Simulation summary

Formula, Symmetry, Theory, Electron band mass [m₀]
Hf2CoIrBi2, I-42d, r2SCAN+rVV10, 0.19
CaNb2O4, Pbcm, DFT-r2SCAN, 1.19
SiI2, P-3m1, r2SCAN+D4, 0.35
TcAlSi, C2/m, r2SCAN+rVV10, 0.59
BaAg2Se2, Pnma, r2SCAN+rVV10, 0.21
chalcopyrite ZnSiSb2, -, r2SCAN+rVV10, 0.24
CaMnZnP2, P3m1, DFT-r2SCAN, 0.80
CuScTe2, P6_3mc, DFT-PBE, 0.76
Rb2ZrO3 (rubidium metazirconate), Cmc2_1, DFT-r2SCAN, 0.53
Be2AlAsSe2, Pmn2_1, r2SCAN+rVV10, 0.36
dolomite-type MgCd(CO3)2, R-3, DFT-r2SCAN, 0.92
Cu2ZnSiSe4, I-42m, DFT-r2SCAN, 0.14